r²SCAN gives BaFeRuO6 in P312, #149 a mass density of 5.067 g/cm3, a mean NN distance of 1.953 angstrom, an a-axis lattice constant of 5.039 angstrom, a unit cell dimension c of 5.815 angstrom, an avg. distance from Ru to its 6 NNs of 1.945 angstrom and an avg. distance from Fe to its 6 NNs of 1.854 angstrom.

LDA predicts that Mo2RuIr5Al4 in I4/mmm, #139 (uniaxial strain ∥ [100]: +1.6%) has an average DOS within approximately ±0.4 eV of the Fermi level of 0.328 states/eV per atom.

LDA predicts that Pb2CaS3 in P-3m1, #164 has an elastic-constant Debye temperature T_D of 279.2 K.

HSE predicts that ZnInAlS4 in I-4, #82 has a calculated smallest valence-to-conduction band gap at the same k-point of 3.303 eV, a VRH shear modulus G of 24.22 GPa, a Young's modulus (Voigt–Reuss–Hill average) of 61.00 GPa, a C11 of 60.88 GPa, a C12 of 29.15 GPa and a C13 of 34.62 GPa.